(10-12) grain boundary in ruthenium containing a monovacancy at its compressed site by r2SCAN (our DFT code, on a learned potential's structure) -> specific GB resistivity γ 0.4682 fΩ m²
B diffusion step at the interface between Si(001) and SiO2 (model B, +7.0% strain, Si²⁺→N→Ge pathway across site 32, N in place of O, Ge in place of Si⁴⁺, Si-O-Si 168°) by HSE06 (CP2K, on relaxed structures) -> hop reaction energy (EFS − EIS) -0.392 eV, migration barrier 2.10 eV
oxygen chemisorbed on a one-atom-thick titanium overlayer on iridium on the (110) face of tungsten by HSE06 (our DFT code) -> Ead of O at 1/4 ML coverage -5.99 eV, Φ(1/4 ML) − Φ(clean) -0.03 eV
Sb jump across Si(II)-O-Si(IV) bridge no. 30 (bond angle 160°) in model B of the SiO2/Si(001) interface at an applied strain of +6.0% by PET-MAD (a learned potential) -> hop reaction energy (EFS − EIS) 0.766 eV, migration barrier 0.818 eV
B hopping along Si¹⁺-Si¹⁺-CH2(for O) at a Si(110)/SiO2 interface, model A (entry 30: Si-Si 2.36 Å, Si-O-Si 143°) at -1.2% strain by hybrid DFT (HSE06) -> hop reaction energy (EFS − EIS) 0.0662 eV, migration barrier 0.92 eV
O2 on monolayer vanadium supported on platinum (111) at an oxygen coverage of 3/8 monolayer (oxygen placed away from the pair) by PET-MAD (a learned potential) -> ΔE‡(O2 dissociation) 0.00 eV, ΔE for dissociative adsorption of O2 -12.0 eV
O2 on Au(111) at +2% strain, bare by PET-MAD (a learned potential) -> ΔE‡(O2 dissociation) 0.00 eV, ΔE for dissociative adsorption of O2 -1.84 eV
carbon dopant occupying void site 3, next to 1 Ti and 2 Ge atoms, in the amorphous layer of a-Ti0.50(Si,Ge)0.50/Si0.5Ge0.5 contact sample 4 by HSE06 + spin-orbit coupling -> ΔE_seg (bulk reference) -1.18 eV, ΦBn shift -0.0246 eV
a Σ3(111) grain boundary in Cu with its roomy atom taken out and S for its tight atom, in a 3-fold cell by PET-MAD (a learned potential) -> E_seg per defect -0.207 eV, grain boundary energy per unit area 0.767 J m⁻², volume expansion per unit boundary area 1.38 Å
Sn substituting for Si in atomic plane 3 of the interface between amorphous Ti0.50(Si,Ge)0.50 and Si0.5Ge0.5 (site 1, coordinated by 2 Ge and 2 Si, sample 15) by r2SCAN (VASP, relaxed, force limit: 0.01, spin orbit: False) -> ΔE_seg (bulk reference) 0.0411 eV, ΦBn shift -0.0332 eV, change in volume relative to the undoped structure 7.48 Å3
In-doped a-Ti0.50Si0.50/Si contact (wide-cell sample 5, dopant on Si site 1 in plane 1, with 4 Si neighbors) by PET-MAD (a learned potential, unrelaxed) -> ΔE_seg (bulk reference) -0.232 eV
Si/amorphous Ti0.50Si0.50 interface (sample 7) with Sb in place of Si at site 2 of layer 2 (neighboring atoms: 1 Ti and 4 Si) by r2SCAN (our DFT code, unrelaxed) -> ΔE_seg (bulk reference) -0.561 eV, ΦBn shift -0.225 eV
Si/amorphous Ti0.50Si0.50 interface (sample 10) with Al in place of Si at site 3 of layer 1 (neighboring atoms: 2 Ti and 3 Si) by a tunnelling model on r2SCAN (VASP, relaxed) -> base-10 logarithm of the contact resistivity in Ω·cm² -8.77
Σ3 twist (110) grain boundary in Mo with S in hole 1 and its roomy atom taken out and its tight atom taken out by r2SCAN (our DFT code, relaxing) -> E_seg per defect -1.88 eV, volume expansion per unit boundary area 1.07 Å, specific GB resistivity γ 1.127 fΩ m²
C_i in the a-Ti0.50Si0.50 layer of a contact to Si (site 1, coordination 1 Ti + 1 Si, wide sample #8) by a tunnelling model on r2SCAN (VASP, relaxed) -> base-10 logarithm of the contact resistivity in Ω·cm² -9.12
Ir Σ19(331) GB with P_i at site 1 by PET-MAD (a learned potential) -> E_seg per defect -1.58 eV, grain boundary energy per unit area -0.26 J m⁻², volume expansion per unit boundary area 0.758 Å
Σ13(510) W grain boundary co-doped with B in interstitial position 1 and P on the open W site by r2SCAN (our DFT code, on a learned potential's structure) -> specific GB resistivity γ 1.120 fΩ m²
B for Si in plane 3 (site 2, with 2 Ge and 2 Si as neighbours) at a contact of amorphous Ti0.62(Si,Ge)0.38 on Si0.5Ge0.5, sample 1 by r2SCAN (VASP, unrelaxed) -> ΔE_seg (bulk reference) -0.175 eV, ΦBn shift 0.449 eV
Σ5(310) Mo grain boundary with C at interstitial sites 1 and 3 and S at the tight substitutional site by r2SCAN (CP2K, on a learned potential's structure) -> specific GB resistivity γ 1.736 fΩ m²
formation of H3C–GeH(NH2)–SiH3 from GeH(NH2) and H3C–SiH3 by insertion by CCSD(T) (Psi4, jul-cc-pV(D+d)Z) -> insertion activation energy ΔE‡ 157.79 kJ mol⁻¹, attacker singlet/triplet gap 183.70 kJ mol⁻¹
oxygen on Rh(111) by HSE06 (our DFT code, free layers: 2, layers: 4) -> Ead of O at 1/4 ML coverage -2.06 eV, Φ(1/4 ML) − Φ(clean) 1.03 eV
a-Ti0.50Si0.50/Si contact sample #6 with Si-site Ga in the film (site #1, neighbors 2 × Ti, 4 × Si) by r2SCAN (VASP, relaxed) -> ΔE_seg (bulk reference) -0.916 eV, ΦBn shift 0.0754 eV, change in volume relative to the undoped structure 3.24 Å3
a Σ3(111) grain boundary in Mo by LDA (CP2K, unrelaxed, minimal basis) -> specific GB resistivity γ 0.4827 fΩ m²
a Σ5(310) grain boundary in Cu with C in hole 1 by LDA (SIESTA, unrelaxed, minimal basis) -> specific GB resistivity γ 0.621 fΩ m²